First-principles data

| Crystal | Case | Method | Remark | V_2 − V_1 (mean electrostatic potential at each layer's atoms, layers numbered from the bottom) [mV] | Interlayer electron transfer from layer 1 up to layer 2 [×10¹² cm⁻²] | V_3 − V_2 (mean electrostatic potential at each layer's atoms, layers numbered from the bottom) [mV] | Interlayer electron transfer from layer 2 up to layer 3 [×10¹² cm⁻²] | V_4 − V_3 (mean electrostatic potential at each layer's atoms, layers numbered from the bottom) [mV] | Interlayer electron transfer from layer 3 up to layer 4 [×10¹² cm⁻²] |
|---|---|---|---|---|---|---|---|---|---|
| 5-layer stack of BN in Ab Ca Ac Cb Bc stacking | stacking order: bottom → top, anions: uppercase | r2SCAN+rVV10 | not checked against measurements | -91.1 | 2.97 | 1.9 | -0.01 | 118.7 | -3.25 |